Simulation summary

Task: estimate the RPBE ΔSCF on r²SCAN+rVV10 geometries result for a C atom (bonded to O and 2 C; C-O 1.24 Å, C-C 1.41 to 1.54 Å) of gaseous trifluoroacetylacetone (enol) (Htfac) (isolated molecule).
Answer: vacuum-referenced C 1s core-level binding energy calibrated against one experimental peak 293.35 eV and C 1s CLS relative to C coordinated to 4 H in an isolated CH4 molecule 2.51 eV

Task: estimate the r²SCAN ΔSCF on r²SCAN+rVV10 geometries result for a C atom (bonded to 2 H and 2 C; 3.7 Å above the adsorbate-free surface's top heavy atom; one of 3 alike) of intact adsorbed HexSH on Ru(0001) (clean surface) (coverage 0.99 per nm²) (remark: its lab check passed, but had no case like this; at best metastable, as a reacted form is lower).
Answer: C 1s XPS peak position on a Fermi-referenced binding-energy scale calibrated with one measured line 284.46 eV

Q: What does PBEsol ΔSCF on r²SCAN+rVV10 geometries give for a C atom (in a molecule with no bond to the surface; bonded to H, O and 2 C) of intact adsorbed iPrOH on hydroxylated α-cristobalite SiO2(101) (single silanols, 4.9 OH/nm²) (coverage 0.61 per nm²) (remark: its lab check passed, but had no case like this)?
A: The C 1s core ionization energy (relative to the vacuum level of the surface with no adsorbate, calibrated using one experimental peak) is 292.53 eV.

Task: estimate the r²SCAN ΔSCF on r²SCAN+rVV10 geometries result for a C atom (bonded to 2 H, C and Ru, and to Hf of the surface) of intact adsorbed (2,4-dimethylpentadienyl)(ethylcyclopentadienyl)ruthenium on hydroxylated monoclinic HfO2(-111), with 2.3 terminal OH and 2.3 bridging OH per nm² (coverage 0.76 per nm²) (remark: its lab check passed, but had no case like this).
Answer: C 1s core ionization energy (relative to the vacuum level of the surface with no adsorbate, calibrated using one experimental peak) 288.88 eV

Q: What does r²SCAN ΔSCF on r²SCAN+rVV10 geometries give for a C atom (in C3H6O2; bonded to 3 H and C) of reacted EtCOOH (inserted into a surface Si-Si bond) on H-covered Si(100)-p(2×1) with all dimers doubly occupied (one H per dimer Si) (coverage 0.85 per nm²) (remark: other products may be lower)?
A: The C 1s core ionization energy (relative to the vacuum level of the surface with no adsorbate, calibrated using one experimental peak) is 289.98 eV.

Task: estimate the RPBE ΔSCF on r²SCAN+rVV10 geometries result for a C atom (in C10H28N5Ta; bonded to N, and to 3 Ir of the surface) of reacted Ta(NMe2)5 (split into C10H28N5Ta (on Ir and O) and 2 × H (on Ir)) on (111) surface of iridium with 25% of its fcc hollows occupied by oxygen in a 2×2 superstructure (coverage 0.98 per nm²) (remark: its lab check passed, but had no case like this; other products may be lower).
Answer: C 1s XPS peak position on a Fermi-referenced binding-energy scale calibrated with one measured line 284.71 eV

Task: estimate the r²SCAN ΔSCF on r²SCAN+rVV10 geometries result for a C atom (bonded to 2 H, C and Ga) of intact adsorbed GaEt3 on clean (110)-oriented RuAl surface (coverage 1.00 per nm²) (remark: its lab check passed, but had no case like this; partly dissociated, with a bond stretched by over 18%; at best metastable, as a reacted form is lower).
Answer: C 1s XPS peak position on a Fermi-referenced binding-energy scale calibrated with one measured line 283.69 eV

Q: What does r²SCAN ΔSCF on r²SCAN+rVV10 geometries give for a C atom (in C4H10Ga; bonded to 2 H, C and Ga; one of 2 alike) of reacted GaEt3 (split into C4H10Ga (on O) and C2H5 (on Mo)) on Mo(110), with half a layer of O in threefold hollows (2×1) (coverage 0.89 per nm²) (remark: its lab check passed, but had no case like this; other products may be lower)?
A: The C 1s XPS peak position on a Fermi-referenced binding-energy scale calibrated with one measured line is 284.00 eV.

Q: What does r²SCAN ΔSCF on r²SCAN+rVV10 geometries give for a C atom (in C4H10AlO; bonded to H, O and 2 C) of the adsorbed product of the step O-H* + AlMe2(OiPr) → O-AlMe(OiPr)* + CH4 on hydroxylated α-Al2O3(0001), with 15.3 bridging OH per nm² (coverage 0.73 per nm²) (remark: its lab check passed, but had no case like this; the product may have lower forms)?
A: The C 1s core ionization energy (relative to the vacuum level of the surface with no adsorbate, calibrated using one experimental peak) is 290.45 eV.

Task: estimate the PBEsol ΔSCF on r²SCAN+rVV10 geometries result for a C atom (bonded to O and 2 C) of gaseous phenol (isolated molecule).
Answer: vacuum-referenced C 1s core-level binding energy calibrated against one experimental peak 292.12 eV and C 1s CLS relative to C coordinated to 4 H in an isolated CH4 molecule 1.28 eV

Q: What does RPBE ΔSCF on r²SCAN+rVV10 geometries give for a C atom (in C4H4; bonded to H and 2 C, and to W of the surface) of reacted thiophene (split into C4H4 (on W) and S (on W)) on W(110) (clean surface) (coverage 0.88 per nm²) (remark: its lab check passed, but had no case like this; other products may be lower)?
A: The C 1s XPS peak position on a Fermi-referenced binding-energy scale calibrated with one measured line is 284.06 eV.

Task: estimate the r²SCAN ΔSCF on r²SCAN+rVV10 geometries result for a C atom (bonded to H and 2 O) of intact adsorbed HCOOH on a-InGaZnO4 (6.9 OH/nm²) (coverage 0.86 per nm²) (remark: its lab check passed, but had no case like this; one small patch, and a learned potential made the glass; the surface is metastable, as it has a lower form; less sure, as electrons probably drifted into a level that the hole pulls down).
Answer: C 1s core ionization energy (relative to the vacuum level of the surface with no adsorbate, calibrated using one experimental peak) 294.05 eV

Task: estimate the r²SCAN ΔSCF on r²SCAN+rVV10 geometries result for a C atom (in C2H7AlN; bonded to 3 H and C) of the adsorbed product of the step N-AlEt2* + NH3 → N-AlEt(NH2)* + C2H6 (earlier: AlEt3 monomer binds at N-H and loses Et as C2H6) on AlN(10-10) surface with every topmost Al capped by one NH2 and every topmost N by one H (coverage 1.08 per nm²) (remark: its lab check passed, but had no case like this; the product may have lower forms).
Answer: C 1s core ionization energy (relative to the vacuum level of the surface with no adsorbate, calibrated using one experimental peak) 289.17 eV

Task: estimate the r²SCAN ΔSCF on r²SCAN+rVV10 geometries result for a clean (100)-oriented TaC surface (remark: its lab check passed, but had no case like this).
Answer: binding energy of carbon 1s core electrons in the bulk interior, relative to the Fermi energy and calibrated to one measured line 283.09 eV

Q: What does HSE06 ΔSCF on r²SCAN+rVV10 geometries give for a C atom (bonded to 3 H and O) of intact adsorbed MeOH on hydroxylated monoclinic ZrO2(-111) surface (4.5 bridging OH/nm²) (coverage 0.75 per nm²) (remark: its lab check passed, but had no case like this; a bond of the surface opens)?
A: The C 1s core ionization energy (relative to the vacuum level of the surface with no adsorbate, calibrated using one experimental peak) is 291.29 eV.

Q: What does r²SCAN ΔSCF on r²SCAN+rVV10 geometries give for a C atom (bonded to H, 2 C and Pd; C-C 1.40 to 1.44 Å, C-Pd 2.41 Å; one of 5 alike) of gaseous (allyl)(cyclopentadienyl)palladium (PdCp(allyl)) (isolated molecule) (remark: its lab check passed, but lacked some of these elements)?
A: The vacuum-referenced C 1s core-level binding energy calibrated against one experimental peak is 289.67 eV, the C 1s CLS relative to C coordinated to 4 H in an isolated CH4 molecule is -1.17 eV, the initial-state contribution to the carbon 1s chemical shift from carbon with 4 bonded hydrogen neighbours in CH4 vapour is 0.62 eV and the final-state contribution to the C 1s core-level shift relative to C bonded to 4 H in gas-phase CH4 is -1.79 eV.

Q: What does RPBE ΔSCF on r²SCAN+rVV10 geometries give for a C atom (bonded to 2 H and 2 C; 3.2 Å above the adsorbate-free surface's top heavy atom) of intact adsorbed butanal on bare TiN(100) (coverage 0.86 per nm²) (remark: its lab check passed, but had no case like this; the hole is probably overscreened in this small cell)?
A: The C 1s XPS peak position on a Fermi-referenced binding-energy scale calibrated with one measured line is 285.17 eV.

Q: What does PBEsol ΔSCF on r²SCAN+rVV10 geometries give for a C atom (bonded to 2 H and C, and to Ni of the surface; one of 2 alike) of intact adsorbed C2H4 on clean (110)-oriented NiAl surface (coverage 1.08 per nm²) (remark: its lab check passed, but had no case like this)?
A: The C 1s XPS peak position on a Fermi-referenced binding-energy scale calibrated with one measured line is 284.06 eV.

Q: What does HSE06 ΔSCF on r²SCAN+rVV10 geometries give for a C atom (bonded to 2 H, O and C) of intact adsorbed EtOH on clean (110)-oriented GaAs surface (coverage 0.74 per nm²) (remark: its lab check passed, but had no case like this; less sure, as electrons probably drifted into a level that the hole pulls down)?
A: The C 1s core ionization energy (relative to the vacuum level of the surface with no adsorbate, calibrated using one experimental peak) is 292.00 eV.

Task: estimate the PBEsol ΔSCF on r²SCAN+rVV10 geometries result for a C atom (in C2H6N; bonded to 3 H and N; one of 2 alike) of the adsorbed product of the step SiMe3(NMe2) → SiMe3* + NMe2* on bare Cu(100) (coverage 0.99 per nm²) (remark: its lab check passed, but had no case like this; the product may have lower forms).
Answer: C 1s XPS peak position on a Fermi-referenced binding-energy scale calibrated with one measured line 284.95 eV

Task: estimate the PBEsol ΔSCF on r²SCAN+rVV10 geometries result for a C atom (in C5H5Ru; bonded to H, 2 C and Ru; one of 5 alike) of the adsorbed product of the step RuCp2 → Ru(C5H5)* + C5H5* on bare Rh(111) (coverage 1.01 per nm²) (remark: its lab check passed, but had no case like this; the product may have lower forms).
Answer: C 1s XPS peak position on a Fermi-referenced binding-energy scale calibrated with one measured line 284.58 eV

Task: estimate the PBEsol ΔSCF on r²SCAN+rVV10 geometries result for a C atom (bonded to 3 H and C; one of 2 alike) of gaseous 2,3-dimethyl-1,3-butadiene (dmbd) (isolated molecule).
Answer: vacuum-referenced C 1s core-level binding energy calibrated against one experimental peak 290.63 eV and C 1s CLS relative to C coordinated to 4 H in an isolated CH4 molecule -0.21 eV

Q: What does r²SCAN ΔSCF on r²SCAN+rVV10 geometries give for a C atom (bonded to H and 2 C, and to Ti of the surface; one of 2 alike) of intact adsorbed thiophene on bare C54-TiSi2(001) (coverage 0.64 per nm²) (remark: its lab check passed, but had no case like this; the thin slab distorts; the surface is metastable, as it has a lower form)?
A: The C 1s XPS peak position on a Fermi-referenced binding-energy scale calibrated with one measured line is 284.31 eV.

Q: What does HSE06 ΔSCF on r²SCAN+rVV10 geometries give for a C atom (bonded to 2 C and F; one of 2 alike) of gaseous hexafluorobutadiene (C4F6) (isolated molecule)?
A: The vacuum-referenced C 1s core-level binding energy calibrated against one experimental peak is 294.33 eV and the C 1s CLS relative to C coordinated to 4 H in an isolated CH4 molecule is 3.49 eV.

Task: estimate the HSE06 ΔSCF on r²SCAN+rVV10 geometries result for a C atom (in C11H24HfN3; bonded to H, 2 C and Hf; one of 5 alike) of reacted HfCp(NMe2)3 (turned into C11H24HfN3 (with H from the slab, on O)) on hydroxylated (001) face of anatase-phase TiO2 bearing 4.7 terminal OH groups per square nanometer (coverage 0.78 per nm²) (remark: its lab check passed, but had no case like this; the real surface's full reconstruction is left out; other products may be lower).
Answer: C 1s core ionization energy (relative to the vacuum level of the surface with no adsorbate, calibrated using one experimental peak) 289.88 eV

Q: What does r²SCAN ΔSCF on r²SCAN+rVV10 geometries give for a C atom (bonded to 3 H and C) of intact adsorbed EtSH on bare cubic TaN(100), distorted (coverage 0.65 per nm²) (remark: its lab check passed, but had no case like this; the thin slab distorts; the surface is metastable, as it has a lower form; the slab is probably too thin, so it may be 0.4 eV off; a charge-transfer final state, so the main line may lie higher)?
A: The C 1s XPS peak position on a Fermi-referenced binding-energy scale calibrated with one measured line is 286.70 eV.

Task: estimate the r²SCAN ΔSCF on r²SCAN+rVV10 geometries result for a C atom (bonded to 3 H and O) of gaseous methoxo(methyl)bis(methylcyclopentadienyl)hafnium (Hf(MeCp)2Me(OMe)) (isolated molecule) (remark: its lab check passed, but lacked some of these elements).
Answer: vacuum-referenced C 1s core-level binding energy calibrated against one experimental peak 291.73 eV, C 1s CLS relative to C coordinated to 4 H in an isolated CH4 molecule 0.89 eV, initial-state contribution to the carbon 1s chemical shift from carbon with 4 bonded hydrogen neighbours in CH4 vapour 1.65 eV and final-state contribution to the C 1s core-level shift relative to C bonded to 4 H in gas-phase CH4 -0.76 eV